Calculated properties

According to r2SCAN, a (0001)-oriented surface of MoPd$_2$ in #166 (t$_{film}$ = 20.2 Å) has a density of states N(E) averaged over approximately E$_F$ ± 0.2 eV of 0.998 states/eV per atom.

According to r2SCAN, the (11-20) surface of V4AuCuC2 in P-6m2 (4.3 Å film) has a density of states N(E) averaged over approximately E$_F$ ± 0.2 eV of 0.614 states/eV per atom.

At the HSE06 level, TiCo in Pnma shows a density of states N(E) averaged over approximately E$_F$ ± 0.2 eV of 0.620 states/eV per atom.

According to rev-vdW-DF2, the (110) surface of HfZrAg2 in P4mm (12.1 Å film) has a density of states N(E) averaged over approximately E$_F$ ± 0.2 eV of 0.713 states/eV per atom.

At the HISS+SOC level, a free-standing 2D crystal of Hf$_2$ZrTaS$_8$ in #12 (1L) shows a density of states N(E) averaged over approximately E$_F$ ± 0.2 eV of 0.354 states/eV per atom.

At the r2SCAN level, a (110)-oriented surface of Hf$_4$C$_3$N in #123 (t$_{film}$ = 4.6 Å) shows a density of states N(E) averaged over approximately E$_F$ ± 0.2 eV of 0.241 states/eV per atom.

At the r2SCAN level, the TmCo2Ge2 (100) surface in I4/mmm (3.9 Å film) (remark: doubtful: the cell isn't fully relaxed) shows a density of states N(E) averaged over approximately E$_F$ ± 0.2 eV of 1.068 states/eV per atom, a degree of spin polarisation around E$_F$ of -51.66 % and a highest spin magnetic moment among all atomic sites of 1.480 Bohr magnetons.

At the r2SCAN+SOC level, Au3AgCu2 in P4/mmm shows a density of states N(E) averaged over approximately E$_F$ ± 0.2 eV of 0.291 states/eV per atom.

At the HSE06 level, a (001)-oriented surface of Co$_5$Ga$_6$ in #71 (t$_{film}$ = 12.0 Å) shows a density of states N(E) averaged over approximately E$_F$ ± 0.2 eV of 0.267 states/eV per atom.

According to GAM, a (010)-oriented surface of YPd$_3$Au$_4$ in #71 (t$_{film}$ = 10.3 Å) has a density of states N(E) averaged over approximately E$_F$ ± 0.2 eV of 0.358 states/eV per atom.

According to HSE06, a (11$\bar{2}$0)-oriented surface of Sc$_2$Pd$_3$Sn$_2$ in #160 (t$_{film}$ = 6.8 Å) has a density of states N(E) averaged over approximately E$_F$ ± 0.2 eV of 0.390 states/eV per atom.

At the r2SCAN level, a (110)-oriented surface of Mn$_2$FeAl$_3$ in #123 (t$_{film}$ = 4.0 Å) shows a density of states N(E) averaged over approximately E$_F$ ± 0.2 eV of 0.707 states/eV per atom, a degree of spin polarisation around E$_F$ of -45.39 % and a highest spin magnetic moment among all atomic sites of 3.452 Bohr magnetons.